{"compound": "La3Pd4Ge4", "space_group": "Immm", "method": "DFT-r2SCAN", "phonon energy at which the cumulative resistivity at 77 K reaches 50% of its total [meV]": 8.6}
{"compound": "Mg4RuIrGe2", "space_group": "P-6m2", "method": "PBEsol+SOC", "phonon energy at which the cumulative resistivity at 77 K reaches 50% of its total [meV]": 9.6}
{"compound": "La2IrIn8", "space_group": "P4/mmm", "method": "DFT-r2SCAN", "phonon energy at which the cumulative resistivity at 77 K reaches 50% of its total [meV]": 9.3}
{"compound": "Sc2CoAl4Si2", "space_group": "I4/mmm", "method": "DFT-r2SCAN", "phonon energy at which the cumulative resistivity at 77 K reaches 50% of its total [meV]": 23}
{"compound": "TbCd3", "space_group": "P6_3/mmc", "method": "DFT-r2SCAN", "phonon energy at which the cumulative resistivity at 77 K reaches 50% of its total [meV]": 8.5}
{"compound": "Nb2C", "space_group": "Pnma", "method": "DFT-r2SCAN", "phonon energy at which the cumulative resistivity at 77 K reaches 50% of its total [meV]": 21}
{"compound": "Lu5In3O", "space_group": "I4/mcm", "method": "DFT-r2SCAN", "phonon energy at which the cumulative resistivity at 77 K reaches 50% of its total [meV]": 11}
{"compound": "Ti3AuC", "space_group": "Pm-3m", "method": "DFT-r2SCAN", "phonon energy at which the cumulative resistivity at 77 K reaches 50% of its total [meV]": 16}
{"compound": "Pt6Si5", "space_group": "P2_1/m", "method": "DFT-PBEsol", "phonon energy at which the cumulative resistivity at 77 K reaches 50% of its total [meV]": 6.8}
{"compound": "Pd5Cu4", "space_group": "I4/mmm", "method": "DFT-r2SCAN", "phonon energy at which the cumulative resistivity at 77 K reaches 50% of its total [meV]": 13}
{"compound": "SrAu2Al5", "space_group": "Immm", "method": "DFT-r2SCAN", "phonon energy at which the cumulative resistivity at 77 K reaches 50% of its total [meV]": 11}
{"compound": "ordered Hf0.25Ti0.75N", "space_group": "Pm-3m", "method": "DFT-r2SCAN", "phonon energy at which the cumulative resistivity at 77 K reaches 50% of its total [meV]": 19}
{"compound": "V3AlC2", "space_group": "P63/mmc", "method": "DFT-r2SCAN", "phonon energy at which the cumulative resistivity at 77 K reaches 50% of its total [meV]": 28}
{"compound": "ZrCu2Zn3", "space_group": "P6/mmm", "method": "DFT-r2SCAN", "phonon energy at which the cumulative resistivity at 77 K reaches 50% of its total [meV]": 8.8}
{"compound": "BaIn", "space_group": "Cmcm", "method": "DFT-r2SCAN", "phonon energy at which the cumulative resistivity at 77 K reaches 50% of its total [meV]": 8.3}
{"compound": "BaLaRh4", "space_group": "F-43m", "method": "DFT-r2SCAN", "phonon energy at which the cumulative resistivity at 77 K reaches 50% of its total [meV]": 11}